Computed values

Crystal, Theory, Remark, Schottky barrier Φ_p [eV]
"ZrO2 with a largely disordered YZr metal gate, interfacial oxygen 4.5 nm⁻²", r²SCAN with HSE06 band edges, a learned potential made the glass; doubtful, 4.321